DFT results

Within r2SCAN with independent particles and HSE06's gap, where absorption reaches 1 per μm, rhombohedral ordered TlTa0.5Nb0.5O3 [R3] (remark: by direct transitions alone, 0.92 eV above the indirect gap) is found to have a photon energy at which the absorption coefficient reaches 1 μm⁻¹ of 4.69 eV.
Within r2SCAN+rVV10, hexagonal zirconium bromide (ZrBr2) [P6_3/mmc] (temperature: 300) is found to have a c-axis κ_lat at 300 K from first-principles Boltzmann transport (r²SCAN) of 1.50 W/(m K).
Within r2SCAN+rVV10, monoclinic scandium tin telluride (Sc2Sn3Te6) [C2/m] (remark: without LO-TO splitting) is found to have a highest-frequency Γ mode without LO–TO splitting of 209 cm-1.
tetragonal ordered Ge0.25Si0.75C [P-4m2] (carriers: electrons) was studied in a thermal average over PBEsol's bands (fitted to HSE06's, with spin-orbit coupling), where its electron conductivity mass m*c from the HSE06 band structure equals 0.313 m_e.
Within r2SCAN+rVV10, rhombohedral Ga2SbSe2 [R-3m] is found to have a magnetic moment per atom of 0.00 μB per atom.
tetragonal magnesium tin nitride (MgSnN2) [I-42d] was studied in r2SCAN+rVV10, where its average volume per atom equals 13.8 Å³ per atom.
orthorhombic cesium sodium indium antimonide (Cs2NaInSb2) [Ibam] was studied in r2SCAN+rVV10, where its average volume per atom equals 38.6 Å³ per atom.
A (120)-oriented surface of orthorhombic iron aluminum nitride (FeAlN2) [Pna2_1] was studied in r²SCAN, where its surface energy equals 1.94 J/m².
trigonal nickel zirconium sulfide (NiZrS2) [P3m1] was studied in HSE, where its calculated direct gap Eg^dir equals 1.00 eV.
Within the Bethe-Salpeter equation (on r2SCAN's bands, from G0W0's gap), (C2H6)(CH4)(HCl)2(PClF2) [P1] (gap: G0W0) is found to have a calculated energy of the lowest optically active exciton (with Eg from G0W0) of 6.72 eV.
orthorhombic ordered GaTa0.5Nb1.5O6 [Cmmm] was studied in r²SCAN, where its ΔHf equals -2.67 eV atom⁻¹.
tetragonal Fe-Pd-Pt compound Fe4Pd3Pt [P4/mmm] was studied in r²SCAN, where its magnetic moment per atom equals 1.76 μB per atom.
15R-ZnS was studied in HSE, where its ΔHf equals -0.97 eV atom⁻¹. When ZnS (β, F-43m) is measured, the formation enthalpy is -203 kJ/mol, or -1.05 eV/atom.
A (110)-oriented surface of orthorhombic silver platinum rhodium oxide (AgPtRhO4) [Imma] was studied in r²SCAN, where its ionization potential equals 5.16 eV.
tetragonal osmium boride (OsB4) [P4_2/nmc] (temperature: 300) was studied in Boltzmann equation in the hybrid HSE06, where its directionally averaged HSE06 κL at 300 K equals 88.7 W/(m K), its min. principal κL (300 K, BTE, HSE06) equals 87.05 W/(m K), its lattice thermal conductivity anisotropy ratio κ_max/κ_min at 300 K (BTE, HSE06) equals 1.03, its HSE06-BTE average phonon linewidth normalized by frequency at 300 K equals 0.32 % and its wave-like tunneling fraction of κL at 300 K from the Boltzmann transport equation with HSE06 equals 0.17 %.
Within HSEsol, triclinic AlHg4Tl2Br4Cl5 [P1] is found to have a magnetic moment per atom of 0.00 μB per atom.